W3Ta3PtAg (Pmmm), -2.25% biaxial strain in the (001) plane by r2SCAN -> volume 16.2 Å3/atom